{"compound": "gaseous WOCl4(py)", "system": "name: tetrachlorooxo(pyridine)tungsten", "method": "ωB97X-D3(BJ)", "W-O internuclear distance [angstrom]": 1.669, "centre-to-ligand W–Cl distance [angstrom]": 2.305, "W-N internuclear distance [angstrom]": 2.447, "narrowest Cl–W–Cl angle [deg]": 88, "largest Cl–W–Cl bond angle [deg]": 164, "Cl-W-N bond angle [deg]": 82}